Simulation summary

ωB97X-D3(BJ) predicts that gaseous MoF4⁻ (quartet, anion of: molybdenum tetrafluoride) has a Mo-F distance (center to ligand) of 1.941 Å, a smallest F-Mo-F angle of 90 degrees and a largest F-Mo-F angle of 180 degrees.
rev-vdW-DF2//r2SCAN+rVV10 predicts that the reaction [CHO2]* + Ru(tmm)(CO)3 → [CHO2]Ru(tmm)(CO)2* + CO (Ru(tmm)(CO)3 = tricarbonyl(trimethylenemethane)ruthenium) at a full inhibitor layer of HCOOH (bound by HCOOH + OH* → CHO2* + H2O; 1.4 per nm²), less one molecule per cell, on methylated amorphous SiO2 with 2.8 Si-CH3/nm² and 1.4 OH/nm² (model of SiOCH) (in-plane cell area 1.45 nm²) (remark: not checked against measurements; from a constrained structure, not a true saddle; one patch of a glass that a learned potential made; the slab may have a lower form) has a transition-state energy (relative to the separated reactants) of 1.45 eV and an activation barrier (from the adsorbed state) of 1.90 eV.
HISS predicts that an O-vacancy defect near the SiO2–4H-SiC(11-20) interface (a-SiO2 side, 2.2 Å from interface 2, site with 2 Si nearest neighbors) (remark: one site in one model; shallow levels aren't counted) has a stable charge across the gap of 4H-SiC of 0.00 e.
DD-r2SCAN gives rhenium replacing hafnium in monoclinic HfO2 (total spin moment of 2 μB in the +1 charge state and 3 μB in the 0 charge state) (remark: a lower electronic state was found; the host also self-traps holes; such values missed their lab check) a vertical emission energy if radiative (hole capture at charge 0) of 1.77 eV and a vertical photoionization energy (hole release from charge +1) of 4.98 eV.
r²SCAN gives magnesium-doped wurtzite ZnO (33.3% of cation sites) (σ = 0, single SQS configuration, Zn32Mg16O48) (remark: the same calculation in r2SCAN+rVV10 missed its lab check) an optical permittivity perpendicular to c of 3.63 and an optical permittivity along c of 3.70.
HSE06-D3(BJ)//r2SCAN+rVV10 gives tricarbonyl(1,3-cyclohexadiene)ruthenium adsorbed on native copper oxide modeled as Cu2O(100) with 5.6 bridging OH nm⁻² (in-plane cell area 1.43 nm²) (remark: not checked against measurements) a molecular adsorption energy (negative if bound) of -0.87 eV.
ωB97M-V//ωB97X-D3(BJ) predicts that the gas-phase dissociative ionization e⁻ + ZrH3(SH) → ZrH2(SH)⁺ + H + 2 e⁻ (remark: not checked against measurements) has a thermochemical threshold energy at 0 K of 10.23 eV.
HSE06 predicts that interstitial O next to interstitial O in alpha-Al2O3 [R-3c] (charge +2, spin 1, about C1 symmetry, nucleus: O with 3 Al at 1.86 to 2.16 Å and 1 O at 2.07 Å, with the most spin) has a net p spin on the atom (in its PAW sphere) of 0.570 electrons.
B2GP-PLYP-D3(BJ)//ωB97X-D3(BJ) gives the gas-phase dissociative electron attachment e⁻ + AlMe(OtBu) → AlMe + OtBu⁻ (remark: not checked against measurements) a thermochemical threshold energy at 0 K of 1.71 eV.
PBE0-D3(BJ)//ωB97X-D3(BJ) predicts that the gas-phase dissociative ionization e⁻ + RuCp(SiH3)(CO)2 → RuCp(CO)2 + SiH3⁺ + 2 e⁻ (remark: not checked against measurements) has a thermochemical threshold energy at 0 K of 11.28 eV.
harmonic transition-state theory on rev-vdW-DF2 predicts that the transfer of one hydrogen atom from H2O* to the surface, leaving OH*, on O-modified NiAl(110) (Al/Ni-terminated, 10.7 preadsorbed O/nm²) (slab cell with a surface area of 0.94 nm²) (remark: this method missed its lab check on clean surfaces' barriers; the surface itself rearranges; an adsorbed state may be short-lived; the barrier may be too high, as the path starts above the reactants' lowest state) has a log10 of the backward rate constant in s⁻¹ (300 °C, per site at unit coverages) of 1.3.
CCSD(T)//ωB97X-D3(BJ) predicts that gaseous GaMe2Br (name: bromodimethylgallium) (remark: not checked against measurements) has an adiabatic ionization energy of 9.38 eV, an adiabatic electron affinity of 0.53 eV and an anion vertical detachment energy of 1.56 eV.
r2SCAN+rVV10 predicts that B-substituted m-phase HfO2 (P21/c) with a B cation fraction of 12.5% and a compensating O-vacancy fraction of 3.12% (σ = 0, single SQS configuration, Hf28B4O62) (remark: not checked against measurements) has a shortest edge of the pseudocubic cell of 5.105 Å, a middle edge of the pseudocubic cell of 5.130 Å and a longest edge of the pseudocubic cell of 5.262 Å.
transition-state theory on rev-vdW-DF2//r2SCAN+rVV10 gives tetrakis(dimethylamido)hafnium adsorbed on a full inhibitor layer of butanoic acid (bound by nPrCOOH → C4H7O* + O* + ½ H2; 4.0 per nm²), less one molecule per cell, on W (110), bare (in-plane cell area 1.48 nm²) (remark: not checked against measurements; with estimated vibrations) a Arrhenius activation energy of molecular desorption (250 °C) of 0.97 eV, a log10 of the rate constant of molecular desorption in s⁻¹ (150 °C) of 7.5, a log10 of the rate constant of molecular desorption in s⁻¹ (250 °C) of 9.7 and a log10 of the rate constant of molecular desorption in s⁻¹ (350 °C) of 11.2.
r²SCAN gives a Ga atom (neighbours O at 1.83, 1.89 and 1.96 Å; H at 1.57 Å; nearest metal Ga at 3.00 Å; 1.57 Å from the defect) at an O vacancy holding two H (charge +2; as one H on metal and a hydroxyl; the missing O was bonded to 1 Ga and 2 Zn; nearest metals Ga at 1.8 Å, Zn at 2.5 Å, Zn at 2.8 Å, In at 3.1 Å and Ga at 3.7 Å) in amorphous InGaZnO4 of low density (4.75 g/cm³) (remark: such values missed their lab check; a learned potential made the glass) a quadrupole coupling C_Q of ⁷¹Ga of 32.3 MHz and a field-gradient asymmetry η of 0.70.
r2SCAN + a Boltzmann size-effect model predicts that half-Heusler MgNiSb [F-43m, #216] ((001)-oriented single crystal, current in the (001) plane at 90° to [110], completely diffuse boundary scattering at the surfaces) (remark: not checked against measurements; its bulk resistivity comes from a calculation that missed its lab check) has a square-wire resistivity at 295 K (5 nm wide) of 31.4 μΩ cm, a square-wire resistivity at 295 K (10 nm wide) of 19.6 μΩ cm and a square-wire resistivity at 295 K (20 nm wide) of 13.7 μΩ cm.